When the reaction Ni(dmap)2 → C10H23N2NiO2* + H* (by C-H scission; Ni(dmap)2 = bis(1-dimethylamino-2-propoxo)nickel) on pristine Ru(0001) (1.57 nm² slab cell, gas phase at 10 Pa) is calculated with transition-state theory on r²SCAN+rVV10 (remark: this method missed its lab check on sticking probabilities; with estimated vibrations), the log10 of the reverse rate constant in s⁻¹ (250 °C) is 2.4 and the log10 of the reaction probability per collision (250 °C) is 0.0.

We ran transition-state theory on rev-vdW-DF2//r²SCAN+rVV10 on the reaction MoF6 → MoF5* + F* at a full inhibitor layer of butanethiol (bound by BuSH → C4H9S* + ½ H2; 6.1 per nm²) on pristine W(110) (1.48 nm² slab cell, gas phase at 10 Pa) (remark: not checked against measurements; each molecule is taken to wait as the bound ion; from a constrained structure, not a true saddle; other bonds change too; the inhibitors move aside, over an unknown barrier; the top may be a constrained point on the way into the layer; with estimated vibrations) and found that its log10 of the reverse rate constant in s⁻¹ (400 °C) is -2.8 and its log10 of the reaction probability per collision (400 °C) is -11.7.

When the reaction 2 C8H17S* → C16H34S* + S* at a full inhibitor layer of 1-octanethiol (bound by OctSH → C8H17S* + ½ H2; 5.6 per nm²) on bare TiN(100) (1.78 nm² cell) is calculated with transition-state theory on optB88-vdW//r²SCAN+rVV10 (remark: r2SCAN+rVV10 missed its lab check on layers' densities and losses; a higher saddle may lie on the way; other bonds change too; the products may lie far above their lowest places; with estimated vibrations), the log10 of the reverse rate constant in s⁻¹ (250 °C) is 3.6.

When the reaction O-H* + Si(nPr)Cl3 → O-Si(nPr)Cl2* + HCl (Si(nPr)Cl3 = trichloro(propyl)silane) on amorphous HfO2 with 6.7×10¹⁴ OH/cm² (1.19 nm² slab cell, gas phase at 10 Pa) is calculated with transition-state theory on rev-vdW-DF2//r²SCAN+rVV10 (remark: this method missed its lab check on sticking probabilities; a higher saddle may lie on the way; one patch of a glass that a learned potential made; other bonds change too; the saddle may be that of another motion), the log10 of the reverse rate constant in s⁻¹ (250 °C) is 5.0 and the log10 of the reaction probability per collision (250 °C) is -3.5.